With HISS, we obtain for the F–C complex (F_i–C_Si) in 4H-SiC (on the hexagonal site of Si, net spin 0 μB at charge +1 and 1 μB at charge 0) (remark: one charge is never the lowest (negative U); such values missed their lab check) a relaxation energy (charge +1, from the geometry of charge 0) of 0.65 eV, a Huang Rhys factor (charge +1, from the geometry of charge 0) of 13, an effective phonon energy (charge +1, along the +1/0 configuration coordinate) of 46 meV, a relaxation energy (charge 0, from the geometry of charge +1) of 0.82 eV, a Huang Rhys factor (charge 0, from the geometry of charge +1) of 12 and an effective phonon energy (charge 0, along the +1/0 configuration coordinate) of 65 meV.
With HISS, we obtain for the H–Hf complex (H_i–Hf_Al) in α-Al2O3 [R-3c, No. 167] (net spin 1 μB at charge -1 and 0 μB at charge -2, in a metastable form at charge -1) (remark: such values missed their lab check) a relaxation energy (charge -1, from the geometry of charge -2) of 1.80 eV and a relaxation energy (charge -2, from the geometry of charge -1) of 2.38 eV.
With DD-r²SCAN, we obtain for the H–Mn complex (H_i–Mn_Ga) in hexagonal GaN (net spin 4 μB at charge +1 and 5 μB at charge 0) (remark: such values missed their lab check) a relaxation energy (charge +1, from the geometry of charge 0) of 0.67 eV, a Huang Rhys factor (charge +1, from the geometry of charge 0) of 14, an effective phonon energy (charge +1, along the +1/0 configuration coordinate) of 41 meV, a relaxation energy (charge 0, from the geometry of charge +1) of 0.76 eV, a Huang Rhys factor (charge 0, from the geometry of charge +1) of 16 and an effective phonon energy (charge 0, along the +1/0 configuration coordinate) of 42 meV.
With DD-r²SCAN, we obtain for the C–Bi complex (C_i–Bi_Si) in diamond cubic Si (net spin 1 μB at charge 0 and 0 μB at charge -1) (remark: such values missed their lab check) a relaxation energy (charge 0, from the geometry of charge -1) of 0.10 eV, a Huang Rhys factor (charge 0, from the geometry of charge -1) of 3.5, an effective phonon energy (charge 0, along the 0/-1 configuration coordinate) of 27 meV, a relaxation energy (charge -1, from the geometry of charge 0) of 0.09 eV, a Huang Rhys factor (charge -1, from the geometry of charge 0) of 3.4 and an effective phonon energy (charge -1, along the 0/-1 configuration coordinate) of 27 meV.
Calculations on Ca on Hf's site next to a vacancy of O in monoclinic HfO2 [P21/c] (on the O site with 3 Hf neighbours at a mean 2.08 Å, net spin 0 μB at charge 0 and 1 μB at charge -1, in a metastable form at charge -1) with DD-r²SCAN (remark: such values missed their lab check) yield a relaxation energy (charge 0, from the geometry of charge -1) of 1.39 eV, a Huang Rhys factor (charge 0, from the geometry of charge -1) of 44, an effective phonon energy (charge 0, along the 0/-1 configuration coordinate) of 27 meV, a relaxation energy (charge -1, from the geometry of charge 0) of 1.40 eV, a Huang Rhys factor (charge -1, from the geometry of charge 0) of 42 and an effective phonon energy (charge -1, along the 0/-1 configuration coordinate) of 29 meV.